DFT results

Experiment gives unstrained MgSe (zinc blende, F-43m) a band gap of 4.05 eV (300 K). At the HSE06 level, wurtzite magnesium selenide (+1% biaxial strain in the (0001) plane) shows a computed smallest valence-to-conduction band gap at the same k-point of 3.521 eV.

At the r2SCAN level, Ba2PbS3 in P-3m1 shows a computed band gap of 2.4 eV.